Calculated properties

Nb2Ru3Ni3Al4 (P1), neutral Nb-on-Ru antisite defect (Nb_Ru) (site 1 of 3), 36 atoms per supercell, pure elements as reference
functional: r²SCAN
formation energy: 1.2 eV